{"formula": "amorphous InGaZnO4", "case": "Zn atom (neighbours O at 2.09, 2.11, 2.11 and 2.28 Å; H at 1.61 Å; nearest metal Zn at 2.75 Å; 1.61 Å from the defect) at interstitial H (charge -1; as H on metal; nearest metals Zn at 1.6 Å, Zn at 1.8 Å, In at 2.7 Å, In at 2.7 Å and Zn at 3.2 Å)", "xc": "HSE06 on r²SCAN geometries", "remark": "such values missed their lab check; a learned potential made the glass; usually not the lowest form at this charge; includes a lasting rearrangement of the glass", "C_Q (e²qQ/h) of ⁶⁷Zn [MHz]": -13.1, "EFG asymmetry parameter η": 0.59}
{"formula": "amorphous Ta2O5 with 4.7 OH per nm²", "case": "reaction O-H* + Ru(EtCp)2 → O-Ru(EtCp)* + EtCpH (Ru(EtCp)2 = bis(ethylcyclopentadienyl)ruthenium) at a full inhibitor layer of butylphosphonic acid (bound by BuPO3H2 + OH* → PC4H10O3* + H2O; 4.7 per nm²), less one molecule per cell,, 1.27 nm² cell, gas at 10 Pa", "xc": "transition-state theory on rev-vdW-DF2//r²SCAN+rVV10", "remark": "not checked against measurements; from a constrained structure, not a true saddle; one patch of a glass that a learned potential made; the reference layer relaxed to a lower form; the separated products may be too high; the slab has a lower form; with estimated vibrations", "common logarithm of the net per-site reaction rate in s⁻¹ at 150 °C, competition from other reactions ignored": -34.1, "common logarithm of the net per-site reaction rate in s⁻¹ at 250 °C, competition from other reactions ignored": -28.0, "common logarithm of the net per-site reaction rate in s⁻¹ at 350 °C, competition from other reactions ignored": -23.9}
{"formula": "gas-phase dissociative electron attachment e⁻ + HfCl3(NMe2) → HfCl2(NMe2)⁻ + Cl", "xc": "B2GP-PLYP-D3(BJ)//ωB97X-D3(BJ)", "remark": "not checked against measurements", "thermochemical threshold at 0 K [eV]": 4.49}
{"formula": "Si in place of one N atom 2.4 Å below the N-terminated ε-TaN(10-11) surface", "xc": "RPBE on rescaled rev-vdW-DF2 geometries", "remark": "the same calculation in rev-vdW-DF2 missed its lab check on pure metals", "substitution energy (Si taken from solid Si, N returned to gaseous NH3 minus 3/2 H2) [eV]": 4.51, "segregation energy relative to the equivalent site 4.8 Å below the surface (negative if this site is favored) [eV]": -0.41}
{"formula": "2H-phase WSe2 (P63/mmc) with 3.12% Nb-for-W substitution (dopant concentration 5.0×10²⁰ cm⁻³)", "case": "ordered uncharged dopants in a bulk layered crystal, r2SCAN+rVV10-optimized lattice of the undoped material, spin-orbit effects ignored", "xc": "r²SCAN on r²SCAN+rVV10 geometries", "remark": "the same calculation in HSE06 missed its lab check", "calculated E_g(charged) − E_g(neutral) for the undoped host with as many holes in jellium [eV]": 0.007}
{"formula": "amorphous oxide of In and Ga in the atomic ratio 1:2", "case": "Ga atom (bonded to 4 O at 1.81 to 1.86 Å), quenched structure 1, no defects", "xc": "r²SCAN with semicore states", "remark": "such values missed their lab check; a learned potential made the glass", "⁷¹Ga quadrupole coupling C_Q (eQV_zz/h) [MHz]": 12.2}
{"formula": "a 5-layer stack of WSe2 in AbA BcB CaC BcB CbC stacking", "case": "sites lettered from the bottom, anions in capitals", "xc": "HSE06 on r²SCAN+rVV10 geometries", "remark": "not checked against measurements", "valence band maximum at the Γ point with respect to the top-surface vacuum level [eV]": -5.224, "layer-projected weight of the valence band maximum (VBM) on layer 1 from the bottom [%]": 4, "layer-projected weight of the valence band maximum (VBM) on layer 2 from the bottom [%]": 24, "layer-projected weight of the valence band maximum (VBM) on layer 3 from the bottom [%]": 42, "layer-projected weight of the valence band maximum (VBM) on layer 4 from the bottom [%]": 25, "layer-projected weight of the valence band maximum (VBM) on layer 5 from the bottom [%]": 5}
{"formula": "Pca2₁ HfO2 with 3.12% Ca on cation sites, compensated by vacancies on 1.56% of O sites", "case": "uniform cation-plane-crossing switching path through Pbcm (oxygen crosses), (111) film, ε_biax = -2%, one quasirandom Hf31CaO63 cell", "xc": "HSE06 on r²SCAN+rVV10 geometries", "remark": "not checked against measurements", "energy barrier for polarization reversal [meV per formula unit]": 173.2}
{"formula": "H impurity at the Σ9 (114)[1-10] symmetric tilt grain boundary in body-centered cubic W", "case": "site of lowest segregation energy, one solute atom per 0.85 nm²", "xc": "r2SCAN", "d_min(H-W) at the H solute [Å]": 1.96, "Q_Bader(H solute) [e]": -0.44, "Voronoi volume V_V of solute H [Å^3]": 10.8}
{"formula": "aqueous oxidation of the Si-Si bond of Si(OSiH3)2(SiH3)-SiH3 (a cluster model of silicon under its native oxide) by H2O2", "case": "3 extra explicit H2O, [etchant] = 1 M, multistep oxidation pathway", "xc": "ωB97M-V/SMD//B3LYP-D4", "remark": "this method missed its lab check", "Gibbs free energy of activation ΔG‡ at 25 °C for the greatest climb from the reactants or any previously reached minimum [kJ/mol]": 102.3, "lg(k/s⁻¹) per bond from Eyring theory at 25 °C and c(etchant) = 1 mol/L": -5.1, "log10 k_Eyring (second order, per bond, k in L mol⁻¹ s⁻¹, dilute limit, 25 °C)": -5.1}
{"formula": "gas-phase reaction Cr(C2H4)(CO)5 → Cr(C2H4)(CO)4 + CO", "xc": "a collision-limit estimate on ωB97M(2)//PBE0-D3(BJ)", "remark": "not checked against measurements", "log10 of an upper bound on the high-pressure rate constant in s⁻¹ at 200 °C": 1.4, "log10 of an upper bound on the high-pressure rate constant in s⁻¹ at 300 °C": 4.4, "log10 of an upper bound on the high-pressure rate constant in s⁻¹ at 400 °C": 6.4}
{"formula": "substitutional silicon on an tungsten site in a-WSi2", "case": "averaged over sites", "xc": "PBEsol on r²SCAN geometries", "remark": "not checked against measurements; a learned potential made the glass; the glass settled further at some sites", "formation energy of the substitutional atom, bulk Si and W references [eV]": 1.45}
{"formula": "gas-phase ion-pair formation e⁻ + CF3CH=CHF → CF3CHCF⁺ (rearranged) + H⁻ + e⁻", "case": "parent molecule: (E)-1,3,3,3-tetrafluoropropene", "xc": "CCSD(T)//ωB97X-D3(BJ)", "remark": "not checked against measurements", "thermochemical threshold at 0 K [eV]": 11.23}
{"formula": "(101) wall between head-to-tail 90° domains in the polar o-phase (Pca21) of HfO2", "case": "a twin that exchanges a and c, by the operation (c,b,a)", "xc": "LDA on r²SCAN+rVV10 geometries", "remark": "not checked against measurements", "E_DW [mJ/m²]": 414.6, "domain-wall migration barrier for a one-step shift of the whole wall, with O staying in its cation tetrahedron [mJ/m²]": 201.8}
{"formula": "the gas-phase dissociation Ru(acac)(CO)2 → Ru(acac)(CO) + CO", "case": "acac: acetylacetonato", "xc": "B2GP-PLYP-D3(BJ)//ωB97X-D3(BJ)", "remark": "not checked against measurements", "BDE(0 K) [eV]": 2.52}
{"formula": "gaseous Si(OMe)2(OtBu)⁻", "case": "singlet, anion of: (tert-butoxo)dimethoxosilicon", "xc": "ωB97X-D3(BJ)", "smallest silicon–oxygen internuclear separation (central atom to ligand) [Å]": 1.721, "largest Si–O separation between centre and ligand [Å]": 1.760, "smallest ∠(O–Si–O) [degrees]": 94, "maximum bond angle θ(O-Si-O) [degrees]": 100}
{"formula": "amorphous Si3N4 substrate covered with NH2 at 4.3 per nm² and NH at 4.3 per nm²", "case": "etch step (*N)3SiF + HF(g) + HF(g) → (*N)2SiF2 + *NH + HF(g) (HF breaking the Si-N back bond, with a second HF as the proton's relay), Si center, neighbors before reaction F (1.61 Å), N (1.74 Å), N (1.74 Å) and N (1.75 Å), scission of the 1.74 Å bond, 1.16 nm² cell", "xc": "r²SCAN+rVV10", "remark": "one patch of a glass that a learned potential made; one site of one small amorphous model; the surface is metastable, as it has a lower form", "E_HOMO − E_vac of the slab before reaction [eV]": -4.72, "E_LUMO − E_vac of the slab before reaction [eV]": -0.86}
{"formula": "clean Co(0001) surface", "case": "Pt atom (in C7H10Pt; bonded to 3 C, and to 3 Co of the surface) of reacted Pt(MeCp)Me3 (split into C7H10Pt (on Co) and 2 × CH3 (on Co)), surface coverage 1.19 nm⁻²", "xc": "PBEsol ΔSCF on r²SCAN+rVV10 geometries", "remark": "not checked against measurements; other products may be lower; less sure for a transition metal in a compound", "core-level Pt 4f7/2 binding-energy shift (relative to Pt bonded to 8 C in gaseous Pt(MeCp)Me3, after adding the adsorbate-free surface's work function) [eV]": -2.31}
{"formula": "single Cu atom on free-standing 1L 1H-MoS2 with one S vacancy in the upper face at ε = +2% (biaxial tension)", "case": "adsorption from the upper side, 80 sheet atoms per supercell", "xc": "r²SCAN+rVV10", "energy of the highest occupied state referenced to the atom-side vacuum level [eV]": -5.35, "LUMO energy relative to the vacuum level on the atom's side [eV]": -5.01}
{"formula": "the gas-phase dissociative electron attachment e⁻ + PtMe2(cod) → PtMe(cod) + CH3⁻", "case": "cod: 1,5-cyclooctadiene", "xc": "PBE0-D3(BJ)//ωB97X-D3(BJ)", "remark": "not checked against measurements", "thermochemical threshold at 0 K [eV]": 3.06}
{"formula": "alpha-alumina", "case": "Hf substitutional on Al, q = +1", "xc": "HSE06 (partly with r²SCAN force constants) + T-matrix", "remark": "not checked against measurements; the defect's scattering is probably a little low; a weak resonance can come from the cell's size", "phonon-scattering resonance frequency f_res [THz]": 3.5}
{"formula": "clean TiN (100) facet", "case": "RuO4 adsorbed, surface cell area 1.16 nm²", "xc": "RPBE//r²SCAN+rVV10", "remark": "not checked against measurements; the adsorbed molecule has a nearly broken bond", "molecular adsorption energy, E(surface + molecule) − E(surface) − E(molecule) [eV]": -5.97}
{"formula": "baddeleyite (zirconia)", "case": "Te substitutional on O, at the O site with 3 Zr neighbors (average distance 2.09 Å), spin moment 0 μB in the +8 charge state and 1 μB in the +7 charge state", "xc": "HSE06", "remark": "it has rearranged away from the named sites; one charge is never the lowest (negative U); an unsure charge correction; such energies were too low in their lab check", "vertical emission energy for recombination of a conduction band electron with the defect in charge state +8 [eV]": 1.32}
{"formula": "free pair of neutral nitrogen and zinc atoms", "case": "lowest-energy electronic solution found, head-on encounter, energy as E_CM", "xc": "scalar-relativistic MP2", "remark": "not checked against measurements", "r_min(E = 10 eV) [Å]": 1.209, "r_min(E = 30 eV) [Å]": 0.998, "r_min(E = 100 eV) [Å]": 0.749, "r_min(E = 300 eV) [Å]": 0.552, "r_min(E = 1000 eV) [Å]": 0.3758, "r_min(E = 3000 eV) [Å]": 0.2321}
{"formula": "the gas-phase dissociation AsMe2Ph⁺ → AsMe2⁺ + Ph", "xc": "ωB97M-V//ωB97X-D3(BJ)", "remark": "not checked against measurements", "dissociation energy at 0 K [eV]": 3.28}
{"formula": "intermetallic Ni5Al3", "sg": "Cmmm, no. 65", "case": "Ni content 0.2 at.% above stoichiometry, b axis longer than a", "xc": "RPBE + transition-state theory with r²SCAN vibrations", "remark": "the same calculation in r2SCAN missed its lab check on diffusion in compounds; a lower path may exist", "E_a(D_f.u., ∥ b, 300 °C) for net transport of whole formula units, non-tracer [eV]": 3.00, "base-10 logarithm of the formula-unit diffusion coefficient for net, non-tracer transport along [010], in cm²/s, at 100 °C": -41.2, "base-10 logarithm of the formula-unit diffusion coefficient for net, non-tracer transport along [010], in cm²/s, at 300 °C": -27.2, "base-10 logarithm of the formula-unit diffusion coefficient for net, non-tracer transport along [010], in cm²/s, at 400 °C": -23.2}
{"formula": "gas-phase dissociation HfCl3(OMe)⁺ → HfCl3 + OCH3⁺ (rearranged)", "xc": "ωB97M-V//ωB97X-D3(BJ)", "remark": "not checked against measurements", "dissociation energy at 0 K [eV]": 1.90}
{"formula": "monoclinic gallium oxide", "case": "N substitutional on O, lowest formation energy configuration for each q", "xc": "r2SCAN", "remark": "not checked against measurements", "relaxation volume at charge +1, Fermi level at the top of the valence band [Å^3]": 3.5, "trace of the relaxation volume tensor for q = +1, E_F at the CBM [Å^3]": 10.7, "∂E^f/∂ε_biax, (001) plane, tensile ε > 0, q = +1, E_F = VBM [meV/%]": -193, "formation energy change per unit tensile strain under [100] uniaxial stress, q = +1, E_F at the valence band maximum [meV/%]": -103}
{"formula": "tantalum disilicide (TaSi2)", "sg": "P6_222, no. 180", "case": "interstitial Ti (Ti_i) diffusion", "xc": "r2SCAN", "Q_Bader(Ti), lowest-energy state [e]": 0.91, "Ti magnetic moment in the lowest-energy configuration [μ_B]": 0.0, "defect-induced volume change upon relaxation, lowest-energy state [Å^3]": 20.8, "shortest Ti-Si distance in the lowest-energy state [Å]": 2.29, "shortest Ti-Ta distance in the lowest-energy state [Å]": 2.55}
{"formula": "substitutional P on the Ni site at the Σ3 (111)[1-10] symmetric tilt grain boundary of CsCl-type NiAl", "case": "areal solute density 1/0.57 nm⁻²", "xc": "r2SCAN", "remark": "not checked against measurements", "Rice-Wang strengthening energy per solute atom (positive = strengthening, negative = embrittling), solute in its most stable site on either fracture surface [eV]": -2.25, "change in the Griffith work of interfacial separation due to the solute (most stable site on either fracture surface) [J/m2]": -0.63, "E(solute at its most stable site on either fracture surface) − E(solute substituted in bulk NiAl) [eV]": -3.73}
{"formula": "the reaction PF2* → PF* + F* on Ru/Si-terminated CsCl-type RuSi(110)", "xc": "rev-vdW-DF2", "P-F separation at the saddle point for the dissociating bond [Å]": 2.03, "magnitude of the TS imaginary frequency with the slab atoms held fixed [cm-1]": 165, "net adsorbate charge at the transition state from Bader analysis [e]": -0.60, "ZPE correction to the forward barrier [eV]": -0.04}
{"formula": "8-formula-unit anatase TiO2 cell containing 2 Ga_Ti and 1 oxygen vacancy (V_O)", "case": "lowest-energy configuration found, zero stress", "xc": "PBEsol", "remark": "the same calculation in r2SCAN+rVV10 missed its lab check; the anatase cell is probably only metastable; these methods wrongly put other TiO2 phases below rutile", "total energy referenced to the rutile polymorph [meV per formula unit]": -69.5}